DFT-HSE06 run on ordered BaZr₀.₂₅Ti₀.₇₅O₃ (space group R3m) finished: computed band gap = 4.24 eV
DFT-r2SCAN run on PdV47N24 (space group Cm) finished: density = 6.30 g/cm³, energy above competing phases = 36 meV/atom, cohesive energy = 5.75 eV/atom, states at Fermi level = 0.55 per eV per atom
DFT-r2SCAN run on Mn₃Ni₁₂As (211) (space group Im3̄m) finished: surface energy = 2.24 J/m²
GW (G0W0@r2SCAN) run on CaIrO3-type aluminium oxide finished: computed band gap = 7.87 eV; vs experimental value: Al2O3 (α, R-3c): band gap = 8.8 eV (300 K)